Calculated properties

Task: estimate the r²SCAN result for monoclinic AgCa2Ge2 in C2/m, no. 12.
Answer: mean distance from the Ag site to its 4 nearest neighbours 2.725 Å

Q: What does GGA-PBEsol give for monoclinic Ag2MgSiS2Se2 in C2, no. 5?
A: The mean distance from the Ag site to its 4 nearest neighbours is 2.547 Å.

Task: estimate the r2SCAN+D3(BJ) result for monoclinic C14H20AgF12N2O2 in P2/c, no. 13.
Answer: mean distance from the Ag site to its 4 nearest neighbours 2.173 Å

Q: What does r²SCAN give for monoclinic Ag2MgSiS2TeSe in Cc, no. 9?
A: The mean distance from the Ag site to its 4 nearest neighbours is 2.665 Å.